Simulation summary

| crystal | space group | system | method | remark | net spin magnetisation per cell [μB] | maximum spin magnetic moment on a single atom [μB] |
|---|---|---|---|---|---|---|
| In2AlP3 | P21 | neutral P vacancy (next to 3 Al and 1 In), 24-atom cell | r²SCAN | doubtful | 0.440 | 0.045 |